With hybrid DFT (HSE06), we obtain for Na2AuF in R-3m a calculated band gap of 0.00 eV.
Calculations on AlHf4N4 in I4/m with DFT (PBEsol) (remark: without LO-TO splitting) yield a highest zone-center phonon frequency of 564 cm-1.
Calculations on IrPt2Cu in Pmmm with PET-OMat-S (machine-learned potential) (remark: without LO-TO splitting) yield a highest zone-center phonon frequency of 197 cm-1.
Calculations on CaZrSb in P4/nmm with DFT (PBEsol) yield a lowest optical phonon at the zone centre (negative if imaginary) of 90.65 cm⁻¹, a resistivity from phonons at 300 K (in the basal plane) of 15.62 μΩ cm, a resistivity from phonons at 300 K (along c) of 229.8 μΩ cm, an electron-phonon coupling constant λ of 0.155 and an electrons' mean free path at 300 K of 19.55 nm.
With SCAN, we obtain for HfAu2Al in Fm-3m a density of states within about 0.2 eV of the Fermi level of 0.268 states/eV per atom and a mean Fermi velocity of 8.922 10⁵ m/s.
With hybrid DFT (HSE06), we obtain for Sr2ScO3H in I4mm (lattice fixed to that of Sr2AlO3H) a calculated band gap of 5.21 eV.
With hybrid DFT (HSE06), we obtain for SrCa3Te2S2 in Cmmm a calculated band gap of 2.73 eV.
With r2SCAN-L, we obtain for TaAlC2 in P4/mmm a formation energy of -0.22 eV/atom.
Calculations on quartz (silicon(IV) oxide) in P3_221 with HSE06+BSE yield a binding energy of the lowest direct exciton of 1.149 eV and a refractive index at 589 nm with excitons of 1.601. Experiment gives SiO2 (P3221) an exciton binding energy of 0.6 eV (α-quartz, single crystal, approximate, absorption edge minus first exciton peak) and a refractive index of 1.553 (quartz, at 589.3 nm, 293 K).
Calculations on Sr4Au4In3Ag in P1 with DFT (r2SCAN) yield a formation energy of -0.67 eV/atom.
With DFT (r2SCAN), we obtain for Ga2Al5P4Sb3 in R3m (+3% biaxial strain parallel to (11-20)) a volume of 25.1 Å³/atom.
With rMS-RPBEl, we obtain for Au3AlGa2Se6 in C2/m (remark: doubtful: the cells may differ in a second way, such as a distortion that only some of them made, so their differences needn't come from the stated change) an energy of mixing from AuAlSe2 and AuGaSe2 in the R-3m structure of 1.264 meV/atom.